interfacial N dangling bond backed by three Ga, with F added, in SiO2 on the polar faces of GaN, depth 1.1 Å in the GaN, N-polar (000-1) face against SiO2, interface 2 | TASK (remark: one site in one model; one charge is only metastable; a lower structure may be missing; the carrier is trapped on other atoms nearby; the same calculation in HSE06 missed its lab check) | thermodynamic charge transition level ε(+2/+1) referenced to the GaN valence band maximum -1.16 eV
ZrSi2 (Cmcm), freestanding nanowire (growth direction [100], diameter 1.32 nm), 30 atoms per unit cell, composition Zr10Si20 | RPBE on rescaled r2SCAN geometries (remark: this method missed its lab check on elements' work functions; partly reconstructed from the ideal cut) | Φ 4.09 eV
F_O defect in a-In-Ga-O (In/Ga = 3/1), O site originally coordinated by two Ga at 1.93 and 1.93 Å and one In at 2.13 Å | DD-PBE0 (remark: a learned potential made the glass; not checked against measurements; one site in one model) | Fermi level, counted upwards from the conduction band minimum, at which the ion takes two electrons and parts into a neutral O vacancy and a distant ion (charge +1) 0.48 eV
extra O atom at an interstitial site near the amorphous Al2O3/amorphous In3GaZn2O8 interface, site 2.8 Å into a-In3GaZn2O8 as measured from interface 1, bonding partners 1 In + 1 O + 1 Zn and 1 Al + 2 In + 1 Zn in charge states +2 and -2, respectively | DFT-HSE06 (remark: one site in one model; the glass itself may hold the carrier; not converged with the cell's size; this method missed its lab check) | +1/0 CTL referenced to the VBM of amorphous Al2O3 1.19 eV | Ec − E(+1/0), amorphous Al2O3 4.24 eV
(CH3)2NNH2* dissociation into CH3N(CH2)NH2* + H* on the Ru(0001) surface at an acac coverage of 2.5 nm⁻², 1.59 nm² cell, acac: acetylacetonate | rev-vdW-DF2 (remark: this method missed its lab check on clean surfaces' barriers; the clean surface's cell may differ in width) | ΔΔE_TS (covered − clean, each vs. gas phase) 0.64 eV
surface step MoCl4* + B* → MoCl3* + BCl* on an Mo(321) slab carrying 16.2 preadsorbed B atoms per nm², cell cross-section 1.11 nm^2 | harmonic transition-state theory on rev-vdW-DF2 (remark: this method missed its lab check on clean surfaces' barriers; a pose with a barely broken bond is lower; an adsorbed state may be short-lived; it may split as it lands; the search may have missed a lower arrangement of the layer; only an estimate, as no saddle converged; may be too fast, as any rise to the separated fragments isn't counted) | log₁₀(k1/s⁻¹), forward step, per site with θ = 1 for each adsorbed reactant, T = 200 °C 13.0 | log₁₀(k1/s⁻¹), forward step, per site with θ = 1 for each adsorbed reactant, T = 300 °C 13.1 | log₁₀(k1/s⁻¹), forward step, per site with θ = 1 for each adsorbed reactant, T = 400 °C 13.1
clean (-111) face of ZrO2 in the monoclinic phase, F atom (bonded to Si; F-Si 1.58 Å) of intact adsorbed SiF4, adsorbate coverage of 0.75 per nm² | r2SCAN ΔSCF on r2SCAN+rVV10 geometries (remark: its lab check passed, but had no case like this; at best metastable, as a reacted form is lower) | EB(F 1s) (adsorbate-free surface E_vac = 0, calibrated to one experimental line) 691.41 eV
Si, F–S complex (F_i–S_Si), total magnetization (μB): 0 for q = +1, 1 for q = 0 | DD-r2SCAN (remark: it has rearranged away from the named sites; such barriers missed their lab check, and real ones can be far lower) | Eb (Marcus), electron capture, q = +1 0.15 eV
O2 adsorbed on Al/Ru-terminated RuAl(110) | detailed balance with unit sticking on optB88-vdW//rev-vdW-DF2 (remark: the same calculation in rev-vdW-DF2 missed its lab check on binding energies; some starts fell apart, so it may be short-lived) | common logarithm of the desorption rate coefficient k_des in s⁻¹ at 200 °C -7.4 | common logarithm of the desorption rate coefficient k_des in s⁻¹ at 300 °C -3.3 | common logarithm of the desorption rate coefficient k_des in s⁻¹ at 400 °C -0.4
(Na, F) co-substituted perovskite CaTiO3 (1 Na on Ca sites and 1 F on O sites per 8 formula units), lowest-energy configuration found, zero stress, space group Pm, pseudocubic axes a ≤ b ≤ c, single-domain response at 0 K and constant strain | r2SCAN+rVV10 with PBEsol's Born charges and ε∞ (remark: this method missed its lab check; the perovskite cell's tilts and polarity may come from its cation order; functionals disagree over twofold along one direction; the cell is polar, so this may be a frozen ferroelectric's response; its force constants are noisier than usual; r2SCAN+rVV10 overestimates undoped CaTiO3's permittivity) | average static permittivity ⟨εs⟩ 164 | εs along a 201 | static permittivity εb 222 | static εr along c 69.3
elementary step H2O2_ad → 2 OH_ad on Ir(111) with a Cl precoverage of 7.8 × 10¹⁴ atoms/cm², cell cross-section 1.03 nm^2 | optB88-vdW//rev-vdW-DF2 (remark: the same calculation in rev-vdW-DF2 missed its lab check on clean surfaces' barriers; the saddle has no imaginary mode on a rigid slab; the layer rearranges into a higher form than its reference, and a lower one may exist; the search may have missed a lower arrangement of the layer; any barrier to entering the layer is left out; the saddle is mainly another motion than the bond's breaking) | ETS − E(gas-phase reactant) -0.51 eV
N-on-O substitutional defect near the amorphous SiO2/amorphous InGaZnO4 heterointerface, 1.3 Å into the amorphous InGaZnO4 from interface 1, at a site bonded to 1 Ga + 2 In, Fermi level at the VBM of amorphous InGaZnO4, against N2 molecules and O2 molecules | HISS (remark: one site in one model; not converged with the cell's size; not checked against measurements) | defect formation energy in charge state +1 3.20 eV
amorphous In-Ga oxide (In:Ga = 1:2), O atom (bonded to 1 In and 2 Ga at 1.84 to 2.15 Å) (the higher in coupling of 2 such), defect-free, quenched sample 7 | r2SCAN with semicore states (remark: such values missed their lab check; a learned potential made the glass) | NQCC C_Q for ¹⁷O 6.01 MHz
clean (001) face of HfO2 in the monoclinic phase, Cl atom (bonded to Hf, and to Hf of the surface; one of 2 alike) of intact adsorbed HfCl4, adsorbate coverage of 0.95 per nm² | r2SCAN ΔSCF on r2SCAN+rVV10 geometries (remark: not checked against measurements; the surface is metastable, as it has a lower form; partly dissociated, with a bond stretched by over 18%; a bond of the surface opens) | Cl 2p3/2 XPS chemical shift referenced to the Cl atom bonded to Hf in the free HfCl4 molecule -1.94 eV | ΔBE_initial(Cl 2p3/2) vs. Cl bonded to Hf in HfCl4(g) -0.71 eV | Cl 2p3/2 core-level shift minus its initial-state part, relative to Cl bonded to Hf in gas-phase HfCl4 -1.23 eV
CH3CH2OH* dissociation into CH3CH2O* + H* on the Rh(111) surface at an acac coverage of 1.9 nm⁻², 1.57 nm² cell, acac: acetylacetonate | optB88-vdW//rev-vdW-DF2 (remark: the same calculation in rev-vdW-DF2 missed its lab check on clean surfaces' barriers; the barrier may be too high, as the path starts above the reactants' lowest state; any barrier to entering the layer is left out) | ETS − E(gas-phase reactant) 0.02 eV
pristine Cu(100), intact adsorbed MoO2Cl2, adsorbate coverage of 0.99 per nm² | r2SCAN on r2SCAN+rVV10 geometries (remark: at best metastable, as a reacted form is lower) | work function with the adsorbate present 5.12 eV
ZrHfO4 (Pc), Y–Al complex (Y_Hf–Al_Zr), polar orthorhombic phase, Hf and Zr in alternate (001) planes, charge -1, spin 1/2, about C1 symmetry, nucleus: Al with 6 O at 1.92 to 2.01 Å, part of the defect, 1.92 Å from the atom with the most spin | DFT-HSE06 (remark: this charge is never the stable one; the isotropic part lacks core polarization) | ²⁷Al principal hyperfine constant Aii (smallest in magnitude) -24.2 MHz | ²⁷Al principal hyperfine constant Aii (middle in magnitude) -27.3 MHz | largest-magnitude principal component of A(²⁷Al) -27.6 MHz
gaseous Fe(CO)3(NMe3), name: tricarbonyl(trimethylamine)iron | binary-encounter-Bethe (BEB) theory on G0W0 levels//ωB97X-D3(BJ) (remark: not checked against measurements) | peak electron-impact TICS 25.2 Å² | electron energy at the ionization cross section maximum 88 eV
α-cristobalite SiO2(101) with 4.9 single silanols per nm², band of the twist of NH2 bonded to N and Ru (mixed with the bend of NH bonded to N and Ru; rock of NH2 bonded to N and Ru; one mode per cell) at the reacting site after the step O-Ru(EtCp)* + N2H4 → O-Ru(NHNH2)* + EtCpH (earlier: Ru(EtCp)(dmpd) binds at O-H and loses dmpd as Hdmpd; dmpd = 2,4-dimethylpentadienyl), 1.6 nm² cell | DFT-PBEsol (remark: such values missed their lab check in r2SCAN+rVV10; the product may have lower forms) | harmonic frequency 1087 1/cm
bare MgO (100) substrate, C atom (bonded to O and 2 C, and to O of the surface) of intact adsorbed hexafluoroacetylacetone (enol), adsorbate coverage of 0.71 per nm² | PBEsol ΔSCF on r2SCAN+rVV10 geometries (remark: its lab check passed, but had no case like this; at best metastable, as a reacted form is lower; a bond of the surface opens) | EB(C 1s) (adsorbate-free surface E_vac = 0, calibrated to one experimental line) 293.04 eV
amorphous In-Zn oxide (In:Zn = 2:1), In atom (bonded to 5 O; to 6 O without the defect; 2.86 Å from the defect) at interstitial H (charge +1; as a hydroxyl; nearest metals Zn at 2.4 Å, In at 2.8 Å, In at 2.8 Å, In at 2.9 Å and In at 3.2 Å) | DFT-r2SCAN (remark: not checked against measurements; a learned potential made the glass; without the cell's charged background, about 0.2 eV higher per unit of positive charge; with the core hole its sign may differ) | initial-state In 1s binding energy relative to the average for indium in the defect-free film 0.64 eV | In 1s BE shift (initial state only, same atom, defective minus pristine) 0.19 eV
an As vacancy near the interface of Al2O3 on As-terminated In0.5Ga0.5As(001), 6.8 Å into the In0.5Ga0.5As from interface 1, the upper As-terminated (001) face of In0.5Ga0.5As against Al2O3, at a site bonded to 2 Ga + 2 In | TASK (remark: one site in one model; a metastable level in HSE06; the same calculation in HSE06 missed its lab check) | thermodynamic charge transition level ε(+1/0) referenced to the In0.5Ga0.5As valence band maximum 0.65 eV | thermodynamic charge transition level ε(0/-1) referenced to the In0.5Ga0.5As valence band maximum 0.68 eV
SiH2I2(ads) → SiHI2(ads) + H(ads) on Si-terminated tetragonal MoSi2(112), CO-precovered at 9.7 nm⁻², cell cross-section 1.24 nm^2 | RPBE//rev-vdW-DF2 (remark: the layer has a lower arrangement that the search missed; the surface itself rearranges; counts from the reactant's rearranged layer; the top may be too high, as its layer is in a higher form than the reactant's; may include a further rebuilding of the surface; the clean surface was searched harder than the layer; it binds differently on the clean surface) | ΔΔE_TS (covered − clean, each vs. gas phase) 4.39 eV
OH-terminated β-Ga2O3(010) with 5.8 terminal and 5.8 bridging hydroxyls per nm², O atom (in C2H6GaO3; bonded to 2 O; accepting an H bond from O) of the adsorbed product of the step O-GaMe2* + O3 → O-GaMe(OOOMe)* (earlier: GaMe3 binds at O-H and loses Me as CH4), adsorbate coverage of 0.73 per nm² | PBEsol ΔSCF on r2SCAN+rVV10 geometries (remark: its lab check passed, but had no case like this; the product may have lower forms; less sure, as electrons probably drifted into a level that the hole pulls down) | EB(O 1s) (adsorbate-free surface E_vac = 0, calibrated to one experimental line) 539.74 eV | O 1s relative binding energy (substrate line set to zero) 3.97 eV